First-principles data

Calculations on tetragonal CsO$_4$RbW in I-4 with SCAN+rVV10 (remark: doubtful) yield a m$_h$* (harmonic average over directions) of 7.722 mₑ.
With hybrid DFT (HSE06), we obtain for CsCN in R3m an average volume per atom of 26.2 Å³/atom.
With PET-OMat-S (machine-learned potential), we obtain for hexagonal Co$_6$FeGe in P-6m2 a formation energy from the elements of -0.02 eV/atom.
With DFT-PBEsol, we obtain for tetragonal CdNi$_2$Sc$_3$ in P4/mmm an average volume per atom of 17.2 Å³/atom.
Calculations on BaSr2Hg4 in Immm (-3% biaxial strain in the (001) plane) with DFT (r2SCAN) yield a lattice parameter a of 4.183 Å, a unit-cell edge length b of 4.880 Å, a c-axis length of 21.99 Å, a density of 8.250 g/cc, an avg. NN distance r$_{NN}$ of 3.177 Å and a shortest bond length from Ba to its first coordination sphere of 3.547 Å.
With PBEsol+DMFT, we obtain for Hf3FeCo2 in P-3m1 (+6.75% shear strain between [11-20] and [1-100]) a largest long-lived d-shell local moment in the paramagnetic state of 0.483 μB, a largest instantaneous d-shell magnetic moment of 1.687 μB and a quasiparticle mass enhancement 1/Z of 1.656.
With HSE06+D3(BJ), we obtain for C3H12AlN in R3m (on the lattice of C3H12GaN) a CBM effective mass of 1.60 mₑ.
Calculations on tetragonal Nb$_5$Sn$_2$V in P-4m2 (biaxial ε$_∥$ = +0.8%, (100) plane) with DFT (r2SCAN) (remark: doubtful: the cells may differ in a second way, such as a distortion that only some of them made, so their differences needn't come from the stated change) yield an avg. NN distance r$_{NN}$ of 2.659 Å, a shortest bond length from Sn to its first coordination sphere of 2.918 Å, a d$_{max}$ from Sn to its first coordination shell of 2.966 Å and an out-of-plane strain normal to (100) of -0.989 %.
Calculations on C5H8O3S2 in P21/c with DD-r²SCANH yield a theoretical lowest direct bandgap of 6.147 eV.
With HSE06+D3(BJ), we obtain for triclinic C$_5$H$_5$NTe$_3$ in P-1 (under an applied pressure of 3 GPa) a theoretical energy band gap of 0.63 eV.
Calculations on triclinic Se$_3$Sr$_2$ in P-1 with PET-OMAD-S (machine-learned potential) (remark: without LO-TO splitting) yield a highest phonon wavenumber at q = 0 (without LO–TO splitting) of 164 cm-1.
With WC, we obtain for monoclinic Pb$_2$Te$_5$ in C2/m (remark: doubtful: it relaxed to a cell whose proportions differ from the given one's by over 8%) a formation energy from the elements of -0.08 eV/atom.
With PET-OMat-S (machine-learned potential), we obtain for trigonal CoCu$_2$Ni$_3$ in P3m1 (ε_[11-20] = +2.4%, uniaxial) an average volume per atom of 11.2 Å³/atom.
With optPBE-vdW, we obtain for tetragonal Ag$_9$Cr$_2$Ti in P4/mmm (remark: doubtful: it includes the strain energy of another functional's geometry) a formation energy from the elements of 0.25 eV/atom.
With DFT-PBEsol, we obtain for rhombohedral CuScSeTe in R3m (lattice fixed to that of CuGaSeTe) a DOS near E$_F$ (about ±0.2 eV) of 0.381 states/eV per atom.
With SCAN, we obtain for cubic La$_3$RuSn in Pm-3m (under an applied pressure of 4 GPa) an average volume per atom of 29.8 Å³/atom.
Calculations on cubic As$_4$IrRh$_3$Ti$_4$ in P-43m with r²SCANh yield a theoretical lowest direct bandgap of 1.716 eV.
Calculations on cubic CoFeInTi in F-43m (lattice fixed to that of TiFeCoAl) with AM05 yield a net spin moment of 0.00 μ_B/atom.
Calculations on tetragonal AgCu$_3$Ga$_5$ in I-4m2 with DFT (r2SCAN) (remark: doubtful) yield a DOS near E$_F$ (about ±0.2 eV) of 0.289 states/eV per atom.
Calculations on monoclinic C$_6$H$_6$S$_6$ in P2$_1$/c with r²SCAN+D3(BJ) yield a CBM effective mass of 1.50 mₑ.
Calculations on monoclinic AgGaSe$_3$Zn in Cm (ε_[010] = +1.5%, uniaxial) with hybrid DFT (HSE06) yield a d$_{max}$ from Se to its first coordination shell of 2.665 Å and an average transverse strain of -0.441 %.
Calculations on rhombohedral ordered MgS$_{0.2}$Se$_{0.2}$Te$_{0.6}$ in R3m with DFT (r2SCAN) yield a m$_h$* (harmonic average over directions) of 0.559 mₑ.
With DFT-PBEsol, we obtain for cubic GaMo$_4$NiS$_8$ in F-43m (lattice fixed to that of Cr$_4$NiGaS$_8$) an avg. NN distance r$_{NN}$ of 2.200 Å and a mean Mo-site bond distance (CN = 6) of 2.431 Å.
With hybrid DFT (HSE06), we obtain for rhombohedral CoNb$_2$NiSi$_2$ in R-3m a DOS near E$_F$ (about ±0.2 eV) of 0.376 states/eV per atom.